clean (0001) facet of Ru, reaction [C3H7O]* + Hf(NMe2)4 → NMe2* + [C3H7O]Hf(NMe2)3 (Hf(NMe2)4 = tetrakis(dimethylamido)hafnium) at a full inhibitor layer of isopropanol (bound by iPrOH → C3H7O* + ½ H2; 3.8 per nm²), less one molecule per cell,, 1.57 nm² cell, gas at 10 Pa
functional: transition-state theory on rev-vdW-DF2//r2SCAN+rVV10
remark: not checked against measurements; from a constrained structure, not a true saddle; the top may be a constrained point on the way into the layer; with estimated vibrations
log10 of the rate constant of the reaction from the adsorbed state in s⁻¹ (250 °C): 9.3

Ta-site Rh in amorphous Ta<sub>36</sub>Si<sub>14</sub>N<sub>50</sub>, mean over sites
functional: DFT (r2SCAN)
remark: a learned potential made the glass
Bader charge of Rh: 0.42 e
Bader volume of Rh: 13.5 Å³
magnetic moment of Rh: 0.0 μB
distance from Rh to its nearest atom: 2.09 Å

NH* dissociation into H* and N* on Ir(111) with 5.8 preadsorbed NH per nm², 1.03 nm² cell
functional: rev-vdW-DF2
remark: not checked against measurements
reaction energy (each species adsorbed separately): 0.00 eV

amorphous Si3N4 with 4.3 NH2 and 4.3 NH per nm², reaction C3H7Cl2Si* + H* → C3H8 + Cl2Si* at a full inhibitor layer of trichloro(propyl)silane (bound by Si(nPr)Cl3 + H* → SiC3H7Cl2* + HCl; 2.6 per nm²), 1.16 nm² cell
functional: transition-state theory on ωB97M-V//r2SCAN+rVV10
remark: r2SCAN+rVV10 missed its lab check on layers' densities and losses; its edge-sharing tetrahedra may be unusually reactive; one patch of a glass that a learned potential made; the slab has a lower form; with estimated vibrations
log10 of the rate constant of the forward reaction in s⁻¹ (250 °C): -20.0